Relaxed structures from a DFT study of Ru substituting for Al at the coincidence interface of Al-terminated θ-CuAl2(001) with Ti(0001)

They can include metastable forms and reference structures, such as a clean host or a free molecule. Learned potentials proposed many of the starting structures, and made any amorphous part.

A slab (Al59Cu30RuTi60, net moment 6.5 μB), relaxed in r2SCAN with the first 33 atoms held:
150
Lattice="6.0007 6.0007 0 -12.0015 6.0007 0 0 0 32.61" pbc="T T F"
Ti -7.492 8.605 13.248
Ti 0.922 6.165 13.272
Ti -0.301 1.353 13.446
Ti -3.84 4.972 13.382
Ti 3.599 5.186 13.503
Ti -0.138 8.637 13.491
Ti -2.746 9.723 13.536
Ti -0.957 4.064 13.693
Ti -9.323 6.45 13.74
Ti -4.796 7.582 13.754
Ti 1.766 3.114 14.02
Ti -6.548 5.341 14.112
Ti -2.065 6.854 14.126
Ti -3.009 1.9 14.181
Ti -5.499 10.45 14.173
Cu -2.578 4.207 15.581
Cu 0.561 7.338 15.555
Cu -8.02 9.751 15.587
Al -4.906 3.702 15.719
Cu -11.01 6.674 15.705
Al -6.831 7.6 15.739
Al 1.985 5.353 15.826
Al -0.518 2.738 15.978
Al -9.131 5.097 15.972
Al 4.624 6.164 15.962
Al -4.099 6.186 16.127
Cu -3.94 8.69 16.074
Al -1.425 8.85 16.081
Al -0.828 5.589 16.41
Cu -6.556 5.29 16.787
Al -9.556 8.259 16.788
Al -5.887 10.033 16.922
Al -3.26 1.994 16.977
Ti -2.147 5.582 6.497
Ti -7.034 4.196 6.625
Ti 2.477 6.781 6.649
Ti 1.299 1.801 6.702
Ti 0.708 4.71 6.695
Ti 5.412 5.876 6.683
Ti -7.882 7.08 6.691
Ti -3.024 8.299 6.705
Ti -5.912 8.977 6.738
Ti -3.986 3.598 6.791
Ti -1.341 2.506 7.038
Ti -9.729 4.928 7.021
Ti 3.45 3.721 7.109
Ti -0.162 7.314 7.094
Ti -4.89 6.174 7.161
Ti -5.762 3.295 8.896
Ti -1.035 4.471 8.863
Ti 3.782 5.666 8.858
Ti -6.856 5.79 8.935
Ti -3.252 2.194 9.022
Ti 1.503 3.341 8.954
Ti -9.432 6.827 8.95
Ti -2.108 6.992 8.964
Ti -4.588 8.092 8.999
Ti -5.669 10.605 8.951
Ti 1.14 6.019 9.185
Ti -2.455 9.675 9.19
Ti -0.115 1.258 9.264
Ti -7.256 8.428 9.251
Ti -3.657 4.854 9.35
Ti 3.294 3.898 11.037
Ti -0.283 7.497 10.978
Ti -1.501 2.715 11.235
Ti -9.887 5.049 11.231
Ti -5.097 6.322 11.204
Ti -6.716 4.165 11.437
Ti 2.922 6.585 11.38
Ti 0.682 4.22 11.471
Ti -1.817 5.38 11.461
Ti -7.739 6.627 11.469
Ti -10.268 7.713 11.486
Ti -5.463 8.985 11.487
Ti -6.548 11.444 11.509
Ti -4.185 3.031 11.552
Ti -2.935 7.877 11.586
Cu 3.396 4.505 17.819
Cu -5.535 7.442 17.808
Cu 0.276 1.413 17.89
Cu -2.707 4.455 17.895
Cu 0.298 7.41 17.908
Cu -2.444 10.127 17.985
Al -9.598 6.3 18.853
Al -7.696 8.328 18.93
Al -1.653 2.406 19.128
Al -4.695 3.428 19.128
Al 1.294 3.498 19.068
Al -3.699 6.385 19.108
Al -4.546 9.359 19.125
Al -6.586 5.387 19.241
Al -0.659 5.393 19.18
Al 2.375 6.42 19.151
Al -6.528 11.342 19.172
Al -1.712 8.229 19.283
Cu 3.39 4.398 20.228
Cu -5.692 7.455 20.249
Cu 0.404 1.405 20.255
Cu -8.633 4.391 20.337
Cu -2.666 4.388 20.279
Cu 0.359 7.404 20.329
Al -6.607 9.483 21.44
Al -3.577 2.362 21.483
Al 2.389 2.416 21.451
Al -6.537 3.507 21.535
Al -0.578 3.455 21.467
Al -10.639 5.382 21.48
Al 1.301 5.376 21.511
Al -7.727 6.504 21.479
Al 4.339 6.461 21.467
Al -4.619 5.465 21.59
Al -1.733 6.445 21.551
Al -3.61 8.312 21.56
Cu 0.389 1.404 22.663
Cu -2.584 4.341 22.666
Cu -8.604 4.457 22.709
Cu 3.355 4.457 22.656
Cu -5.734 7.492 22.656
Cu 0.403 7.455 22.721
Ru -3.42 6.654 23.67
Al -1.652 2.335 23.835
Al -4.66 3.528 23.832
Al 1.301 3.503 23.838
Al -6.545 5.422 23.823
Al -7.732 8.417 23.836
Al -6.548 11.341 23.831
Al -0.659 5.465 23.879
Al -9.574 6.474 23.868
Al 2.416 6.484 23.869
Al -1.685 8.375 23.9
Al -4.595 9.405 23.873
Cu 0.395 1.423 25.127
Cu -2.583 4.378 25.092
Cu 3.367 4.45 25.133
Cu -5.687 7.49 25.088
Cu -8.61 4.417 25.19
Cu 0.359 7.457 25.204
Al -4.54 5.532 25.88
Al -6.415 3.663 26.047
Al -3.557 2.378 26.094
Al -0.544 3.5 26.094
Al 1.276 5.343 26.1
Al -7.67 6.487 26.105
Al -1.786 6.473 26.09
Al 4.29 6.537 26.067
Al -9.514 8.34 26.083
Al -3.593 8.281 26.089
Al -6.562 9.53 26.098
Al -4.704 11.333 26.108

A slab (Al59Cu30RuTi60, net moment 5.3 μB), relaxed in r2SCAN with the first 33 atoms held:
150
Lattice="6.0007 6.0007 0 -12.0015 6.0007 0 0 0 32.61" pbc="T T F"
Ti -7.492 8.605 13.248
Ti 0.922 6.165 13.272
Ti -0.301 1.353 13.446
Ti -3.84 4.972 13.382
Ti 3.599 5.186 13.503
Ti -0.138 8.637 13.491
Ti -2.746 9.723 13.536
Ti -0.957 4.064 13.693
Ti -9.323 6.45 13.74
Ti -4.796 7.582 13.754
Ti 1.766 3.114 14.02
Ti -6.548 5.341 14.112
Ti -2.065 6.854 14.126
Ti -3.009 1.9 14.181
Ti -5.499 10.45 14.173
Cu -2.578 4.207 15.581
Cu 0.561 7.338 15.555
Cu -8.02 9.751 15.587
Al -4.906 3.702 15.719
Cu -11.01 6.674 15.705
Al -6.831 7.6 15.739
Al 1.985 5.353 15.826
Al -0.518 2.738 15.978
Al -9.131 5.097 15.972
Al 4.624 6.164 15.962
Al -4.099 6.186 16.127
Cu -3.94 8.69 16.074
Al -1.425 8.85 16.081
Al -0.828 5.589 16.41
Cu -6.556 5.29 16.787
Al -9.556 8.259 16.788
Al -5.887 10.033 16.922
Al -3.26 1.994 16.977
Ru -0.041 6.362 5.231
Ti -7.044 4.305 6.65
Ti -2.108 5.484 6.559
Ti 5.345 5.902 6.641
Ti 2.364 6.648 6.58
Ti 1.276 1.7 6.699
Ti -4.128 3.534 6.719
Ti 0.599 4.649 6.687
Ti -7.826 7.106 6.723
Ti -2.919 8.25 6.702
Ti -5.89 9.037 6.703
Ti -1.39 2.507 6.972
Ti 3.468 3.723 7.031
Ti -9.713 4.892 7.016
Ti -4.92 6.173 7.128
Ti -0.174 7.41 7.208
Ti -3.295 2.168 8.941
Ti 1.545 3.329 8.915
Ti -1.054 4.405 8.924
Ti 3.771 5.66 8.853
Ti -9.421 6.816 8.946
Ti -4.599 8.099 8.947
Ti -5.658 10.644 8.922
Ti -5.791 3.351 8.952
Ti -6.863 5.82 8.966
Ti -2.143 6.95 9.015
Ti -0.137 1.3 9.217
Ti 1.123 5.987 9.237
Ti -7.264 8.468 9.233
Ti -2.465 9.658 9.191
Ti -3.669 4.835 9.323
Ti -0.3 7.496 10.993
Ti 3.281 3.898 11.052
Ti -9.886 5.052 11.237
Ti -5.086 6.328 11.195
Ti -1.53 2.683 11.258
Ti 2.911 6.577 11.363
Ti -4.196 3.029 11.536
Ti -6.726 4.18 11.459
Ti 0.662 4.198 11.46
Ti -1.832 5.365 11.474
Ti 5.448 5.456 11.485
Ti -7.741 6.647 11.471
Ti -10.282 7.708 11.472
Ti -5.467 8.99 11.469
Ti -2.94 7.878 11.594
Cu 3.39 4.492 17.816
Cu -5.541 7.428 17.825
Cu 0.259 1.406 17.883
Cu -2.732 4.46 17.908
Cu 0.329 7.376 17.906
Cu -2.45 10.136 17.984
Al -9.608 6.311 18.86
Al -7.692 8.32 18.945
Al 1.28 3.487 19.047
Al -1.666 2.416 19.135
Al -4.715 3.42 19.123
Al -3.671 6.418 19.121
Al -4.561 9.364 19.114
Al -6.604 5.395 19.232
Al -0.654 5.376 19.179
Al 2.383 6.413 19.153
Al -1.677 8.235 19.237
Al -6.559 11.341 19.163
Cu 0.379 1.395 20.243
Cu 3.367 4.374 20.222
Cu -8.651 4.406 20.331
Cu -2.684 4.399 20.311
Cu -5.676 7.444 20.283
Cu 0.373 7.395 20.328
Al -9.62 8.374 21.439
Al -3.619 2.367 21.53
Al -6.606 3.443 21.539
Al -0.62 3.472 21.49
Al -10.689 5.364 21.458
Al -4.722 5.38 21.507
Al 1.286 5.352 21.494
Al -1.695 6.445 21.534
Al -7.714 6.468 21.521
Al 4.292 6.458 21.46
Al -3.614 8.349 21.534
Al -6.615 9.455 21.456
Cu 0.335 1.407 22.627
Cu 3.342 4.419 22.634
Cu -8.675 4.406 22.715
Cu -2.674 4.422 22.717
Cu -5.667 7.436 22.705
Cu 0.338 7.402 22.751
Al -1.714 2.34 23.828
Al 1.29 3.46 23.802
Al -9.615 6.475 23.823
Al -7.721 8.377 23.832
Al -6.576 11.326 23.779
Al -4.719 3.458 23.919
Al -6.602 5.373 23.866
Al -0.634 5.374 23.933
Al 2.397 6.443 23.857
Al -3.633 6.494 23.86
Al -1.722 8.378 23.889
Al -4.647 9.407 23.985
Cu 0.348 1.395 25.068
Cu 3.35 4.399 25.097
Cu -8.634 4.445 25.151
Cu -2.654 4.408 25.176
Cu -5.691 7.41 25.154
Cu 0.327 7.393 25.232
Al -3.508 2.263 26.099
Al -0.573 3.435 26.085
Al -6.566 3.534 26.138
Al 1.27 5.26 26.089
Al -10.723 5.362 26.09
Al 4.348 6.411 26.095
Al -7.765 6.52 26.129
Al -1.966 6.674 26.064
Al -9.63 8.365 26.103
Al -6.576 9.524 26.084
Al -4.725 5.378 26.151

A slab (Al59Cu30RuTi60, net moment 6.5 μB), relaxed in r2SCAN with the first 33 atoms held:
150
Lattice="6.0007 6.0007 0 -12.0015 6.0007 0 0 0 32.61" pbc="T T F"
Ti -7.492 8.605 13.248
Ti 0.922 6.165 13.272
Ti -0.301 1.353 13.446
Ti -3.84 4.972 13.382
Ti 3.599 5.186 13.503
Ti -0.138 8.637 13.491
Ti -2.746 9.723 13.536
Ti -0.957 4.064 13.693
Ti -9.323 6.45 13.74
Ti -4.796 7.582 13.754
Ti 1.766 3.114 14.02
Ti -6.548 5.341 14.112
Ti -2.065 6.854 14.126
Ti -3.009 1.9 14.181
Ti -5.499 10.45 14.173
Cu -2.578 4.207 15.581
Cu 0.561 7.338 15.555
Cu -8.02 9.751 15.587
Al -4.906 3.702 15.719
Cu -11.01 6.674 15.705
Al -6.831 7.6 15.739
Al 1.985 5.353 15.826
Al -0.518 2.738 15.978
Al -9.131 5.097 15.972
Al 4.624 6.164 15.962
Al -4.099 6.186 16.127
Cu -3.94 8.69 16.074
Al -1.425 8.85 16.081
Al -0.828 5.589 16.41
Cu -6.556 5.29 16.787
Al -9.556 8.259 16.788
Al -5.887 10.033 16.922
Al -3.26 1.994 16.977
Ti -2.147 5.584 6.496
Ti -7.035 4.197 6.625
Ti 2.476 6.78 6.648
Ti 1.298 1.8 6.702
Ti 0.707 4.71 6.694
Ti 5.409 5.876 6.682
Ti -7.883 7.08 6.691
Ti -3.025 8.3 6.705
Ti -5.912 8.975 6.737
Ti -3.986 3.598 6.79
Ti -1.341 2.506 7.038
Ti -9.73 4.929 7.021
Ti 3.449 3.721 7.11
Ti -0.162 7.315 7.093
Ti -4.889 6.175 7.162
Ti -5.762 3.296 8.896
Ti -1.036 4.471 8.863
Ti 3.781 5.667 8.858
Ti -6.856 5.791 8.935
Ti -5.67 10.605 8.95
Ti -3.253 2.195 9.021
Ti 1.501 3.341 8.954
Ti -9.432 6.827 8.951
Ti -2.108 6.994 8.963
Ti -4.588 8.093 9
Ti 1.14 6.019 9.184
Ti -2.456 9.677 9.19
Ti -0.115 1.258 9.263
Ti -3.657 4.855 9.349
Ti -7.256 8.428 9.251
Ti 3.293 3.898 11.037
Ti -0.283 7.497 10.978
Ti -1.501 2.715 11.233
Ti -9.888 5.049 11.233
Ti -5.097 6.323 11.203
Ti -6.716 4.165 11.437
Ti 2.921 6.586 11.381
Ti 0.681 4.221 11.471
Ti -1.818 5.381 11.46
Ti -7.74 6.627 11.47
Ti -10.269 7.713 11.486
Ti -5.464 8.985 11.488
Ti -6.55 11.444 11.508
Ti -4.184 3.032 11.551
Ti -2.936 7.878 11.586
Cu 3.392 4.482 17.825
Cu -5.534 7.432 17.822
Cu 0.274 1.404 17.893
Cu -2.709 4.442 17.903
Cu 0.351 7.352 17.902
Cu -2.465 10.132 17.982
Al -9.596 6.311 18.887
Al -7.683 8.323 18.955
Al -1.654 2.396 19.141
Al -4.713 3.42 19.106
Al 1.302 3.467 19.082
Al -3.663 6.412 19.107
Al -4.577 9.377 19.137
Al -6.614 5.396 19.226
Al -0.634 5.356 19.169
Al 2.407 6.403 19.156
Al -1.665 8.239 19.218
Al -6.563 11.341 19.166
Cu 3.386 4.368 20.247
Cu 0.392 1.374 20.266
Cu -8.643 4.4 20.33
Cu -2.671 4.391 20.287
Cu -5.671 7.433 20.281
Cu 0.381 7.381 20.308
Al -3.593 2.345 21.489
Al -6.591 3.434 21.506
Al -0.585 3.44 21.472
Al -10.663 5.345 21.484
Al 1.321 5.328 21.489
Al -4.721 5.354 21.466
Al 4.325 6.426 21.492
Al -7.716 6.462 21.521
Al -1.705 6.458 21.49
Al -9.607 8.365 21.451
Al -3.619 8.36 21.537
Al -6.6 9.431 21.475
Cu 0.375 1.365 22.671
Cu -8.641 4.405 22.723
Cu -2.638 4.397 22.664
Cu 3.386 4.385 22.682
Cu -5.668 7.405 22.705
Cu 0.368 7.379 22.708
Al -1.707 2.331 23.788
Al 1.335 3.419 23.834
Al -0.574 5.327 23.832
Al -3.618 6.435 23.753
Al 2.411 6.448 23.825
Al -1.665 8.36 23.811
Al -6.497 11.252 23.847
Al -4.709 3.466 23.857
Al -6.588 5.358 23.893
Al -9.58 6.416 23.889
Al -7.672 8.345 23.897
Al -4.496 9.26 24.128
Cu 0.351 1.374 25.129
Cu -2.627 4.444 25.103
Cu -8.6 4.348 25.234
Cu 3.372 4.408 25.158
Cu -5.636 7.386 25.212
Cu 0.306 7.389 25.185
Ru -2.935 7.61 25.751
Al 4.186 6.577 26.03
Al -0.6 3.392 26.074
Al 1.302 5.271 26.068
Al -9.545 8.289 26.114
Al -6.543 9.504 26.148
Al -3.668 2.454 26.156
Al -6.52 3.503 26.168
Al -4.572 5.455 26.225
Al -7.7 6.439 26.163
Al -4.693 11.32 26.155
Al -1.29 6.002 26.51

A slab (Al59Cu30RuTi60, net moment 5.5 μB), relaxed in r2SCAN with the first 33 atoms held:
150
Lattice="6.0007 6.0007 0 -12.0015 6.0007 0 0 0 32.61" pbc="T T F"
Ti -7.492 8.605 13.248
Ti 0.922 6.165 13.272
Ti -0.301 1.353 13.446
Ti -3.84 4.972 13.382
Ti 3.599 5.186 13.503
Ti -0.138 8.637 13.491
Ti -2.746 9.723 13.536
Ti -0.957 4.064 13.693
Ti -9.323 6.45 13.74
Ti -4.796 7.582 13.754
Ti 1.766 3.114 14.02
Ti -6.548 5.341 14.112
Ti -2.065 6.854 14.126
Ti -3.009 1.9 14.181
Ti -5.499 10.45 14.173
Cu -2.578 4.207 15.581
Cu 0.561 7.338 15.555
Cu -8.02 9.751 15.587
Al -4.906 3.702 15.719
Cu -11.01 6.674 15.705
Al -6.831 7.6 15.739
Al 1.985 5.353 15.826
Al -0.518 2.738 15.978
Al -9.131 5.097 15.972
Al 4.624 6.164 15.962
Al -4.099 6.186 16.127
Cu -3.94 8.69 16.074
Al -1.425 8.85 16.081
Al -0.828 5.589 16.41
Cu -6.556 5.29 16.787
Al -9.556 8.259 16.788
Al -5.887 10.033 16.922
Al -3.26 1.994 16.977
Ru -5.375 7.232 5.303
Ti -2.208 5.525 6.431
Ti -7.004 4.257 6.645
Ti -3.148 8.25 6.575
Ti 1.34 1.828 6.67
Ti 0.683 4.713 6.666
Ti 5.49 5.931 6.691
Ti 2.503 6.762 6.663
Ti -7.615 7.044 6.654
Ti -5.796 9.056 6.682
Ti -3.973 3.584 6.801
Ti -1.298 2.517 7.026
Ti -9.668 4.959 7.001
Ti 3.468 3.696 7.074
Ti -0.178 7.327 7.081
Ti -4.909 6.202 7.282
Ti -1.049 4.483 8.837
Ti 3.83 5.666 8.845
Ti -5.744 3.286 8.901
Ti 1.509 3.363 8.931
Ti -9.389 6.875 8.896
Ti -2.149 6.978 8.915
Ti -3.223 2.181 9.014
Ti -6.889 5.758 9.041
Ti -5.635 10.637 8.966
Ti -4.566 8.142 9.105
Ti -2.428 9.642 9.143
Ti 1.153 6.024 9.158
Ti -0.077 1.274 9.262
Ti -7.218 8.424 9.252
Ti -3.656 4.808 9.425
Ti 3.306 3.906 11.023
Ti -0.288 7.488 10.953
Ti -1.49 2.719 11.228
Ti -9.851 5.062 11.175
Ti -5.092 6.332 11.21
Ti 2.934 6.577 11.375
Ti -6.705 4.16 11.454
Ti 0.692 4.225 11.463
Ti -1.805 5.38 11.458
Ti -7.729 6.639 11.493
Ti -10.251 7.719 11.474
Ti -5.454 9.005 11.516
Ti -6.534 11.455 11.508
Ti -4.179 3.002 11.569
Ti -2.927 7.88 11.593
Cu 3.391 4.492 17.816
Cu -5.541 7.428 17.825
Cu 0.26 1.406 17.883
Cu -2.731 4.459 17.908
Cu 0.328 7.377 17.906
Cu -2.451 10.136 17.984
Al -9.608 6.311 18.86
Al -7.693 8.319 18.945
Al 1.281 3.487 19.048
Al -1.666 2.416 19.136
Al -4.716 3.421 19.122
Al -3.672 6.418 19.121
Al -4.561 9.364 19.115
Al -6.606 5.397 19.232
Al -0.653 5.376 19.179
Al 2.383 6.413 19.153
Al -1.678 8.236 19.238
Al -6.559 11.341 19.163
Cu 0.379 1.395 20.244
Cu 3.368 4.374 20.222
Cu -8.65 4.407 20.332
Cu -2.684 4.399 20.31
Cu -5.676 7.444 20.284
Cu 0.373 7.395 20.328
Al -9.62 8.374 21.439
Al -3.619 2.367 21.528
Al -6.606 3.443 21.54
Al -0.619 3.472 21.489
Al -10.688 5.364 21.459
Al -4.722 5.381 21.507
Al 1.287 5.352 21.494
Al -1.696 6.446 21.533
Al -7.713 6.468 21.523
Al 4.292 6.458 21.46
Al -3.614 8.351 21.536
Al -6.614 9.456 21.457
Cu 0.335 1.408 22.627
Cu 3.342 4.42 22.634
Cu -8.675 4.408 22.717
Cu -2.673 4.422 22.715
Cu -5.667 7.437 22.706
Cu 0.338 7.403 22.75
Al -1.715 2.34 23.827
Al 1.291 3.46 23.801
Al -9.616 6.476 23.825
Al -7.721 8.378 23.834
Al -6.574 11.325 23.78
Al -4.718 3.459 23.915
Al -6.601 5.374 23.869
Al -0.633 5.373 23.931
Al 2.396 6.444 23.856
Al -3.633 6.495 23.859
Al -1.722 8.379 23.891
Al -4.645 9.406 23.99
Cu 0.347 1.394 25.069
Cu 3.351 4.401 25.097
Cu -8.631 4.447 25.154
Cu -2.652 4.407 25.172
Cu -5.691 7.409 25.157
Cu 0.325 7.392 25.231
Al -3.515 2.269 26.101
Al 2.365 2.372 26.107
Al -0.572 3.434 26.083
Al -6.559 3.537 26.137
Al 1.271 5.261 26.088
Al 4.341 6.418 26.092
Al -7.771 6.529 26.127
Al -1.965 6.67 26.063
Al -6.576 9.524 26.086
Al -4.722 11.361 26.092
Al -4.717 5.38 26.154

A slab (Al59Cu30RuTi60, net moment 7.4 μB), relaxed in r2SCAN with the first 33 atoms held:
150
Lattice="6.0007 6.0007 0 -12.0015 6.0007 0 0 0 32.61" pbc="T T F"
Ti -7.492 8.605 13.248
Ti 0.922 6.165 13.272
Ti -0.301 1.353 13.446
Ti -3.84 4.972 13.382
Ti 3.599 5.186 13.503
Ti -0.138 8.637 13.491
Ti -2.746 9.723 13.536
Ti -0.957 4.064 13.693
Ti -9.323 6.45 13.74
Ti -4.796 7.582 13.754
Ti 1.766 3.114 14.02
Ti -6.548 5.341 14.112
Ti -2.065 6.854 14.126
Ti -3.009 1.9 14.181
Ti -5.499 10.45 14.173
Cu -2.578 4.207 15.581
Cu 0.561 7.338 15.555
Cu -8.02 9.751 15.587
Al -4.906 3.702 15.719
Cu -11.01 6.674 15.705
Al -6.831 7.6 15.739
Al 1.985 5.353 15.826
Al -0.518 2.738 15.978
Al -9.131 5.097 15.972
Al 4.624 6.164 15.962
Al -4.099 6.186 16.127
Cu -3.94 8.69 16.074
Al -1.425 8.85 16.081
Al -0.828 5.589 16.41
Cu -6.556 5.29 16.787
Al -9.556 8.259 16.788
Al -5.887 10.033 16.922
Al -3.26 1.994 16.977
Ru 0.822 7.242 5.225
Ti 1.308 1.903 6.614
Ti -4.293 3.303 6.556
Ti -7.053 4.092 6.646
Ti 0.565 4.823 6.598
Ti -2.34 5.326 6.716
Ti 5.525 5.912 6.722
Ti 2.548 6.61 6.651
Ti -7.833 7.059 6.699
Ti -3.078 8.215 6.671
Ti -5.9 9.041 6.724
Ti -1.303 2.575 6.974
Ti -9.724 4.893 7
Ti 3.45 3.723 7.064
Ti -4.996 6.114 7.131
Ti -0.222 7.35 7.208
Ti -3.225 2.24 8.937
Ti 1.523 3.393 8.896
Ti -0.989 4.474 8.929
Ti 3.843 5.659 8.89
Ti -6.916 5.764 8.945
Ti -9.467 6.841 8.889
Ti -5.779 3.316 8.979
Ti -2.165 6.963 8.995
Ti -4.642 8.049 8.969
Ti -5.641 10.601 8.975
Ti -0.119 1.307 9.228
Ti 1.181 6.036 9.232
Ti -7.282 8.431 9.224
Ti -2.496 9.631 9.172
Ti -3.674 4.844 9.314
Ti 3.297 3.909 11.035
Ti -0.314 7.479 10.997
Ti -1.509 2.706 11.249
Ti -9.877 5.056 11.229
Ti -5.118 6.299 11.199
Ti 2.935 6.597 11.376
Ti -4.197 3.033 11.522
Ti -6.753 4.161 11.458
Ti 0.68 4.219 11.458
Ti -1.835 5.37 11.487
Ti -7.749 6.639 11.469
Ti -10.27 7.718 11.464
Ti -5.476 8.98 11.472
Ti -6.538 11.461 11.507
Ti -2.961 7.864 11.588
Cu 3.39 4.492 17.816
Cu -5.541 7.428 17.825
Cu 0.26 1.406 17.883
Cu -2.732 4.459 17.908
Cu 0.329 7.375 17.906
Cu -2.451 10.136 17.984
Al -9.608 6.311 18.86
Al -7.693 8.32 18.945
Al 1.281 3.487 19.047
Al -1.665 2.417 19.135
Al -4.715 3.42 19.123
Al -3.671 6.418 19.121
Al -4.561 9.364 19.115
Al -6.605 5.396 19.232
Al -0.654 5.376 19.179
Al 2.384 6.414 19.154
Al -1.677 8.235 19.237
Al -6.559 11.341 19.163
Cu 0.379 1.395 20.244
Cu 3.367 4.374 20.223
Cu -8.65 4.406 20.331
Cu -2.684 4.399 20.311
Cu -5.676 7.444 20.283
Cu 0.373 7.395 20.328
Al -9.62 8.374 21.439
Al -3.619 2.367 21.529
Al -6.606 3.442 21.539
Al -0.62 3.472 21.489
Al -10.689 5.364 21.458
Al -4.722 5.38 21.506
Al 1.287 5.352 21.494
Al -1.695 6.445 21.534
Al -7.714 6.468 21.521
Al 4.292 6.458 21.46
Al -3.614 8.349 21.534
Al -6.615 9.455 21.456
Cu 0.335 1.407 22.627
Cu 3.342 4.419 22.635
Cu -8.675 4.407 22.715
Cu -2.674 4.422 22.716
Cu -5.667 7.436 22.705
Cu 0.338 7.402 22.751
Al -1.714 2.339 23.828
Al 1.29 3.46 23.802
Al -9.615 6.475 23.823
Al -7.72 8.377 23.833
Al -6.576 11.326 23.779
Al -4.718 3.458 23.919
Al -6.601 5.374 23.866
Al -0.634 5.373 23.933
Al 2.397 6.442 23.857
Al -3.633 6.494 23.859
Al -1.722 8.378 23.89
Al -4.647 9.407 23.986
Cu 0.348 1.395 25.069
Cu 3.35 4.399 25.098
Cu -8.633 4.445 25.151
Cu -2.653 4.406 25.175
Cu -5.69 7.41 25.154
Cu 0.326 7.393 25.232
Al -3.509 2.263 26.099
Al -0.573 3.434 26.084
Al -6.563 3.537 26.137
Al 1.27 5.26 26.089
Al -10.722 5.362 26.09
Al 4.347 6.412 26.095
Al -7.764 6.521 26.129
Al -1.967 6.672 26.064
Al -9.63 8.365 26.104
Al -6.576 9.524 26.085
Al -4.721 5.381 26.152

A slab (Al59Cu30RuTi60, net moment 6.4 μB), relaxed in r2SCAN with the first 33 atoms held:
150
Lattice="6.0007 6.0007 0 -12.0015 6.0007 0 0 0 32.61" pbc="T T F"
Ti -7.492 8.605 13.248
Ti 0.922 6.165 13.272
Ti -0.301 1.353 13.446
Ti -3.84 4.972 13.382
Ti 3.599 5.186 13.503
Ti -0.138 8.637 13.491
Ti -2.746 9.723 13.536
Ti -0.957 4.064 13.693
Ti -9.323 6.45 13.74
Ti -4.796 7.582 13.754
Ti 1.766 3.114 14.02
Ti -6.548 5.341 14.112
Ti -2.065 6.854 14.126
Ti -3.009 1.9 14.181
Ti -5.499 10.45 14.173
Cu -2.578 4.207 15.581
Cu 0.561 7.338 15.555
Cu -8.02 9.751 15.587
Al -4.906 3.702 15.719
Cu -11.01 6.674 15.705
Al -6.831 7.6 15.739
Al 1.985 5.353 15.826
Al -0.518 2.738 15.978
Al -9.131 5.097 15.972
Al 4.624 6.164 15.962
Al -4.099 6.186 16.127
Cu -3.94 8.69 16.074
Al -1.425 8.85 16.081
Al -0.828 5.589 16.41
Cu -6.556 5.29 16.787
Al -9.556 8.259 16.788
Al -5.887 10.033 16.922
Al -3.26 1.994 16.977
Ti -2.15 5.58 6.499
Ti -7.035 4.196 6.625
Ti 2.477 6.78 6.649
Ti 1.299 1.801 6.702
Ti 0.707 4.709 6.695
Ti 5.411 5.877 6.683
Ti -7.882 7.082 6.692
Ti -3.024 8.299 6.705
Ti -5.912 8.977 6.738
Ti -3.989 3.596 6.79
Ti -1.341 2.507 7.038
Ti -9.729 4.929 7.021
Ti 3.45 3.722 7.109
Ti -0.163 7.314 7.094
Ti -4.891 6.174 7.16
Ti -5.763 3.296 8.896
Ti -1.036 4.471 8.865
Ti 3.782 5.667 8.859
Ti -6.856 5.791 8.934
Ti -3.253 2.195 9.021
Ti 1.503 3.342 8.954
Ti -9.432 6.827 8.951
Ti -2.108 6.993 8.964
Ti -4.589 8.092 8.998
Ti -5.669 10.606 8.95
Ti 1.14 6.02 9.184
Ti -2.457 9.677 9.191
Ti -0.115 1.259 9.264
Ti -3.657 4.854 9.349
Ti -7.256 8.429 9.251
Ti 3.293 3.898 11.038
Ti -0.283 7.497 10.978
Ti -1.502 2.715 11.235
Ti -9.889 5.051 11.233
Ti -5.096 6.323 11.204
Ti -6.716 4.165 11.437
Ti 2.921 6.586 11.381
Ti 0.681 4.221 11.471
Ti -1.818 5.381 11.461
Ti -7.74 6.628 11.468
Ti -10.268 7.714 11.485
Ti -5.463 8.985 11.487
Ti -6.55 11.445 11.508
Ti -4.184 3.031 11.552
Ti -2.935 7.879 11.587
Cu 3.409 4.464 17.833
Cu -5.569 7.432 17.834
Cu 0.253 1.403 17.877
Cu -2.719 4.466 17.905
Cu 0.338 7.377 17.905
Cu -2.446 10.128 17.973
Al -9.64 6.29 18.878
Al -7.726 8.296 19.02
Al -1.674 2.414 19.13
Al -4.711 3.448 19.116
Al 1.323 3.451 19.093
Al -3.691 6.416 19.105
Al 2.392 6.385 19.142
Al -4.556 9.352 19.116
Al -6.625 5.412 19.244
Al -0.616 5.368 19.172
Al -1.686 8.215 19.217
Al -6.532 11.325 19.19
Cu 0.367 1.399 20.235
Cu -8.648 4.391 20.307
Cu -2.664 4.421 20.293
Cu 3.397 4.355 20.261
Cu 0.394 7.404 20.311
Cu -5.696 7.454 20.301
Al -3.592 2.392 21.497
Al -6.569 3.441 21.496
Al -0.6 3.503 21.46
Al -4.723 5.405 21.505
Al 1.346 5.354 21.514
Al -1.662 6.46 21.511
Al 4.309 6.469 21.451
Al -9.617 8.344 21.497
Al -3.589 8.351 21.515
Al -6.538 9.515 21.501
Al -10.582 5.465 21.575
Al -7.738 6.459 21.551
Cu 0.281 1.486 22.62
Cu -8.573 4.328 22.685
Cu -2.666 4.461 22.683
Cu 3.404 4.463 22.675
Cu 0.403 7.403 22.721
Cu -5.612 7.466 22.709
Ru -9.408 6.653 23.651
Al -1.73 2.4 23.81
Al 1.425 3.397 23.844
Al -4.658 9.532 23.84
Al -6.535 11.411 23.791
Al -4.722 3.517 23.874
Al -0.55 5.339 23.861
Al -6.669 5.488 23.891
Al -3.591 6.508 23.872
Al 2.436 6.454 23.89
Al -1.636 8.341 23.889
Al -7.694 8.393 23.884
Cu 0.328 1.487 25.035
Cu -8.584 4.386 25.116
Cu -2.646 4.449 25.131
Cu 3.387 4.424 25.179
Cu 0.405 7.428 25.191
Cu -5.654 7.487 25.201
Al -10.549 5.544 25.866
Al -6.425 9.685 26.048
Al -3.457 2.303 26.068
Al -0.603 3.467 26.1
Al -6.517 3.554 26.118
Al 1.256 5.272 26.094
Al -4.707 5.408 26.128
Al -7.801 6.506 26.088
Al -1.714 6.519 26.103
Al 4.392 6.459 26.102
Al -9.613 8.309 26.094
Al -3.556 8.368 26.107
